DFT results

formula & symmetry & case & functional & remark & result \\
\hline
RuAl (ruthenium aluminide) & Pm$\bar{3}$m, #221 & rearranged defect that started as N on the Al site & RPBE & not checked against measurements; a host atom left its site as it relaxed & formation energy above that of the most favorable N site, at the Ru-rich extreme where the formation energy of a native defect falls to zero 1.42 eV; formation energy above that of the most favorable N site, at the Al-rich extreme where the formation energy of a native defect falls to zero 2.46 eV; relative formation energy of N (most stable site = 0) at chemical potentials midway between the two limits 1.94 eV \\
Al2Lu & Fd-3m & interstitial N next to a vacancy of Al & r2SCAN & not checked against measurements & formation energy above that of the most favorable N site, at the Al-rich extreme where the formation energy of a native defect falls to zero 2.13 eV; formation energy above that of the most favorable N site, at the Lu-rich extreme where the formation energy of a native defect falls to zero 0.98 eV; relative formation energy of N (most stable site = 0) at chemical potentials midway between the two limits 1.55 eV \\